{"formula": "ferroelectric orthorhombic HfO2", "case": "hafnium–oxygen divacancy (V_{Hf}–V_{O})", "xc": "DFT-r2SCAN", "remark": "the host may rearrange around v_Hf–v_O(0); v_Hf can rearrange into a lower defect", "binding energy (positive if they attract) (v_Hf(-2) + v_O(+2) → v_Hf–v_O(0)) [eV]": 2.17}